Calculated properties

Task: estimate the optB88-vdW//r²SCAN+rVV10 result for tricarbonyl(trimethylenemethane)ruthenium adsorbed on a full inhibitor layer of methanesulfonic acid (bound by MeSO3H + OH* → CH3SO3* + H2O; 0.7 per nm²) on methyl-functionalized amorphous SiO2 (model of SiOCH) with 2.8 Si-CH3/nm² and 1.4 OH/nm² (1.45 nm² cell) (remark: not checked against measurements; one patch of a glass that a learned potential made; the slab may have a lower form).
Answer: E_ads of the molecule (negative = bound) -0.65 eV

Q: What does rev-vdW-DF2//r²SCAN+rVV10 give for MoO2Cl2 adsorbed on a full inhibitor layer of 3-hexyne (bound by hexyne → C6H9* + ½ H2; 3.4 per nm²), less one molecule per cell, on W(110) (clean surface) (1.48 nm² cell) (remark: not checked against measurements)?
A: The E_ads of the molecule (negative = bound) is -4.27 eV.